CH2C(C)C(C)CO adsorbed on Ru(0001) by rev-vdW-DF2 → closest C(ads)–Ru(surf) contact 1.99 angstrom, r_max(C–C), adsorbate-internal bonds 1.50 angstrom, carbon–hydrogen bond length in the adsorbate 1.09 angstrom, carbon–oxygen bond length in the adsorbate 1.20 angstrom